First-principles data

Task: estimate the r2SCAN with semicore states result for an O atom (bonded to 1 Ga and 2 Zn at 1.83 to 2.10 Å) in amorphous InGaZnO4 of low density (5.53 g/cm³) (defect-free, quenched sample 8) (remark: such values missed their lab check; a learned potential made the glass; the sign means little, as η is near 1).
Answer: ¹⁷O quadrupolar coupling constant C_Q 5.10 MHz